Sc3Bi2Te [C2/m, No. 12]
functional: r2SCAN meta-GGA
magnetic moment per atom: 0.00 Bohr magnetons per atom

In2Ga3P3S3 [Cm, No. 8]
functional: HSE06 hybrid DFT
magnetic moment per atom: 0.00 Bohr magnetons per atom

InSbS2 [P2_1/m, No. 11]
functional: r2SCAN+rVV10
mass density: 4.85 g/cm3
energy above the convex hull of competing phases: 32 meV/atom
cohesion energy: 3.42 eV per atom

Ti3NiSi3 [C2/m, No. 12], (10-1) face, non-spin-polarized
functional: r2SCAN meta-GGA
E_surf: 2.21 J m-2

Ni2As [Cmc2_1, No. 36], (150) face, non-spin-polarized
functional: r2SCAN meta-GGA
E_surf: 1.18 J m-2

SmNi2Sn2 [P4/nmm, No. 129], (103) face, non-spin-polarized
functional: r2SCAN meta-GGA
E_surf: 1.19 J m-2

SmGa [Cmcm, No. 63]
functional: r2SCAN meta-GGA
formation energy from the elements: -0.72 eV per atom

WMo8 [I4/mmm, No. 139]
functional: r2SCAN meta-GGA
bulk modulus B: 279 GPa